According to revTPSS, Nb$_3$MoRu$_5$Co$_3$ [Pmm2] (under uniaxial strain of +1% in the [001] direction) has an electronic DOS in a window of about ±0.4 eV centered on the Fermi energy of 1.027 states/eV per atom, a total energy per atom referenced to zero strain of 0.880 meV/atom and a stress along the uniaxial loading direction (positive for tension) of 2.183 GPa.

According to GGA-PBE, PtNi$_3$Ge$_2$Si$_2$ [Pm] (+1% strain along the [010] axis, no transverse cell relaxation) has an electronic DOS in a window of about ±0.4 eV centered on the Fermi energy of 0.307 states/eV per atom.

According to rev-vdW-DF2, W$_2$MoReS$_8$ [Pm] has an electronic DOS in a window of about ±0.4 eV centered on the Fermi energy of 0.312 states/eV per atom.

According to AM05, MnFe4Pd11 [Cm] has an electronic DOS in a window of about ±0.4 eV centered on the Fermi energy of 0.923 states/eV per atom, a degree of spin polarisation around E$_F$ of -43.15 % and a max. atomic spin moment m$_s$ of 3.708 μB.

According to GGA-PBEsol, HfW$_3$Mo$_2$N$_6$ [P-3m1] (at 16 GPa) has an electronic DOS in a window of about ±0.4 eV centered on the Fermi energy of 0.373 states/eV per atom.

According to r²SCAN+D3(BJ), Hf$_3$Ta$_2$Se$_8$Te$_2$ [P3m1] (at 2 GPa) has an electronic DOS in a window of about ±0.4 eV centered on the Fermi energy of 0.342 states/eV per atom.

At the GGA-PBEsol level, CoNi$_4$Si$_{10}$ [I4/mmm] (under uniaxial strain of -2% in the [100] direction) shows an electronic DOS in a window of about ±0.4 eV centered on the Fermi energy of 0.235 states/eV per atom, a total energy per atom referenced to zero strain of 2.521 meV/atom and a stress along the uniaxial loading direction (positive for tension) of -3.006 GPa.

At the GGA-PBE level, CoNi$_3$Si$_4$ [Pmc2$_1$] shows an electronic DOS in a window of about ±0.4 eV centered on the Fermi energy of 0.310 states/eV per atom.

According to r2SCAN meta-GGA, FeCoPtNi [Pm] (under uniaxial strain of -1.5% in the [100] direction) has an electronic DOS in a window of about ±0.4 eV centered on the Fermi energy of 0.773 states/eV per atom, a degree of spin polarisation around E$_F$ of -60.07 % and a max. atomic spin moment m$_s$ of 3.056 μB.

According to PW91, HfTi$_3$Si$_4$ [Pmn2$_1$] (-0.5% (001) biaxial strain) (remark: doubtful: the average over energy may be far from the value at the Fermi level itself, and can even change the other way) has an electronic DOS in a window of about ±0.4 eV centered on the Fermi energy of 0.390 states/eV per atom.

At the GGA-PBE level, WMoAl$_{10}$ [P312] (at 16 GPa) shows an electronic DOS in a window of about ±0.4 eV centered on the Fermi energy of 0.163 states/eV per atom.

According to GGA-PBE, MnPtTe$_2$ [P-3m1] (under uniaxial strain of -0.75% in the [11-20] direction) has an electronic DOS in a window of about ±0.4 eV centered on the Fermi energy of 0.649 states/eV per atom, a max. atomic spin moment m$_s$ of 3.598 μB, a total energy per atom referenced to zero strain of -0.115 meV/atom and a stress along the uniaxial loading direction (positive for tension) of -0.021 GPa.

According to GGA-PBEsol, HfTi$_3$Si$_8$ [Amm2] (under +4.5% shear between [100] and [010]) has an electronic DOS in a window of about ±0.4 eV centered on the Fermi energy of 0.285 states/eV per atom, a total energy per atom referenced to zero strain of 13.36 meV/atom and a shear stress τ of 6.522 GPa.

According to DFT-LDA, Sn$_2$Te$_3$S [Cm] (-1.5% (010) biaxial strain) has an electronic DOS in a window of about ±0.4 eV centered on the Fermi energy of 0.461 states/eV per atom.

According to GGA-PBE, TiRh$_2$CuAl$_8$ [Cmmm] (+3% strain along the [001] axis, no transverse cell relaxation) has an electronic DOS in a window of about ±0.4 eV centered on the Fermi energy of 0.402 states/eV per atom, a total energy per atom referenced to zero strain of 9.401 meV/atom and a stress along the uniaxial loading direction (positive for tension) of 5.604 GPa.

At the DFT-LDA level, Zr$_4$Co$_7$Ge$_6$ [Im-3m] shows an electronic DOS in a window of about ±0.4 eV centered on the Fermi energy of 0.513 states/eV per atom.

According to GGA-PBEsol, Sc$_3$C$_2$F [P-3m1] (ordered P3m1 structure with 17% unlike-atom pairs) has an electronic DOS in a window of about ±0.4 eV centered on the Fermi energy of 0.516 states/eV per atom and an energy relative to the P-3m1 ordering with 33% unlike pairs of 306.7 meV/atom.

At the GGA-PBEsol level, Ga4Al2N3P3 [Cm] shows an electronic DOS in a window of about ±0.4 eV centered on the Fermi energy of 0.029 states/eV per atom.

At the GGA-PBE level, ZrW3Si8 [Amm2] (on the lattice of ZrTi3Si8) shows an electronic DOS in a window of about ±0.4 eV centered on the Fermi energy of 0.478 states/eV per atom.

At the DFT-LDA level, ZrTiN2 [Cm] shows an electronic DOS in a window of about ±0.4 eV centered on the Fermi energy of 0.365 states/eV per atom and an energy relative to the ordered C2/m structure of 11.38 meV/atom.

According to GGA-PBEsol, V$_2$CN [P-3m1] (NSP calculation) has an electronic DOS in a window of about ±0.4 eV centered on the Fermi energy of 0.734 states/eV per atom and a total energy referenced to the ferromagnetically initialised calculation of 1.63 meV per V atom.

At the GGA-PBE level, Ta$_4$Co$_6$RhCu [Cm] shows an electronic DOS in a window of about ±0.4 eV centered on the Fermi energy of 1.273 states/eV per atom, a degree of spin polarisation around E$_F$ of -8.47 % and a max. atomic spin moment m$_s$ of 0.910 μB.

According to GGA-PBE, Hf$_2$Ni$_3$Si$_4$ [Cmce] has an electronic DOS in a window of about ±0.4 eV centered on the Fermi energy of 0.402 states/eV per atom.

At the GGA-PBEsol level, Hf$_8$C$_3$N$_3$ [C2/m] (ordered C2/m structure with 67% unlike-atom pairs) shows an electronic DOS in a window of about ±0.4 eV centered on the Fermi energy of 0.442 states/eV per atom and an energy relative to the C2/m ordering with 33% unlike pairs of -11.62 meV/atom.

At the PBE+D3(BJ) level, TiMo$_2$PtS$_8$ [P3m1] (remark: doubtful) shows an electronic DOS in a window of about ±0.4 eV centered on the Fermi energy of 0.329 states/eV per atom.

According to PBE+D3(BJ), CdSn3Cu2O6 [P4mm] (-2.25% biaxial strain in the (001) plane, other dimensions held) has an electronic DOS in a window of about ±0.4 eV centered on the Fermi energy of 0.239 states/eV per atom, a degree of spin polarisation around E$_F$ of -2.35 %, a total energy per atom referenced to zero strain of 12.34 meV/atom and a mean biaxial stress (tension positive) of -6.053 GPa.

According to revPBE, WPbSi$_2$O$_8$ [Imm2] (at 5 GPa) has an electronic DOS in a window of about ±0.4 eV centered on the Fermi energy of 0.225 states/eV per atom.

According to LDA (VWN), CoGe$_2$ (cobalt digermanide) [Cmce] (+0.5% (001) biaxial strain) has an electronic DOS in a window of about ±0.4 eV centered on the Fermi energy of 0.424 states/eV per atom.

According to r2SCAN meta-GGA, W2Re2SSe7 [P3m1] (on the lattice of W2Sn2SSe7) has an electronic DOS in a window of about ±0.4 eV centered on the Fermi energy of 0.331 states/eV per atom.

According to WC, Ru$_4$Rh$_2$CoCuAl$_8$ [Cmmm] has an electronic DOS in a window of about ±0.4 eV centered on the Fermi energy of 0.376 states/eV per atom.

According to rev-vdW-DF2, Si2CGe [P3m1] (+2.25% uniaxial strain along [1-100], other dimensions held) has an electronic DOS in a window of about ±0.4 eV centered on the Fermi energy of 0.218 states/eV per atom.

At the r2SCAN meta-GGA level, GeSi9C4 [Cm] (+1.5% biaxial strain in the (100) plane, other dimensions held) shows an electronic DOS in a window of about ±0.4 eV centered on the Fermi energy of 0.069 states/eV per atom, a total energy per atom referenced to zero strain of 6.612 meV/atom and a mean biaxial stress (tension positive) of 4.940 GPa.